Simulation summary

a shorted capacitor of polar (Pca21) Hf0.5Zr0.5O2 (001) between N-ended TiN(111) electrodes, 8 cation planes thick, ordered alloy, rock-salt TiN strained to fit the film, abrupt single-domain model, polarization counted from cubic fluorite, with 1 O added for each outermost cation at its top interface, polarized toward the top interface by LDA on r²SCAN+rVV10 geometries (remark: not checked against measurements; an electrode reconstructed) → out-of-plane electric field in the film (negative when opposite to the polarization) 0.9 MV/cm
orthorhombic (Pca2_1) HfO2(001) ferroelectric capacitor with Ti-terminated TiN(111) electrodes at zero bias, 8 cation planes thick, rock-salt TiN strained to fit the film, abrupt single-domain model, polarization counted from cubic fluorite, with 1 O added for each outermost cation at its top interface, polarized toward the top interface by r²SCAN+rVV10 (remark: not checked against measurements) → out-of-plane electric field in the film (negative when opposite to the polarization) -1.7 MV/cm
MFM capacitor of wurtzite-structure Al0.67Sc0.33N (0001) on Mo(110) and under W(110), with the electrodes shorted, 8 cation planes thick, ordered alloy with zigzag chains of the rarer cation, bcc Mo and bcc W strained to fit the film, abrupt single-domain model, polarized away from the top interface by r²SCAN+rVV10 (remark: not checked against measurements) → out-of-plane electric field in the film (negative when opposite to the polarization) 2.6 MV/cm
orthorhombic (Pca2_1) Hf0.5Zr0.5O2(001) ferroelectric capacitor with N-terminated NbN(111) electrodes at zero bias, tFE = 8 cation layers, ordered cations, B1-NbN strained to the FE lattice, abrupt monodomain model, P vs. cubic fluorite by TASK on r²SCAN+rVV10 geometries (remark: not checked against measurements; an electrode reconstructed) → out-of-plane electric field in the film (negative when opposite to the polarization) 11.0 MV/cm
MFM capacitor of tetragonal (P4mm) BaTiO3 (001) with its Co-terminated CoAl(001) top and bottom electrodes shorted, monodomain ferroelectric of 17 cation planes with BaO terminations, CsCl-type CoAl epitaxially strained to it, atomically sharp interfaces by self-consistent HSE06 on r²SCAN+rVV10 geometries (remark: not checked against measurements; sensitive to spin; carriers spilled into the film in r2SCAN+rVV10, so barriers and fields reflect a pinned band edge, not the interface; a hybrid is unreliable in the metal) → out-of-plane electric field in the film (negative when opposite to the polarization) -3.2 MV/cm
orthorhombic (Pca2_1) ZrO2(001) ferroelectric capacitor with Ti-terminated TiN(111) electrodes at zero bias, 8 cation planes thick, rock-salt TiN strained to fit the film, abrupt single-domain model, polarization counted from cubic fluorite, with 1/2 O added for each outermost cation at its top interface, polarized away from the top interface by RPBE on r²SCAN+rVV10 geometries (remark: not checked against measurements; a band edge is near the Fermi level in r2SCAN+rVV10, so carriers may spill into the film) → out-of-plane electric field in the film (negative when opposite to the polarization) -1.6 MV/cm
a shorted capacitor of polar (Pca21) ZrO2 (001) between W(110) electrodes, 8 cation planes thick, bcc W strained to fit the film, abrupt single-domain model, polarization counted from cubic fluorite, with 1/2 F added for each outermost cation at its top interface, polarized toward the top interface by LDA on r²SCAN+rVV10 geometries (remark: not checked against measurements) → out-of-plane electric field in the film (negative when opposite to the polarization) 0.9 MV/cm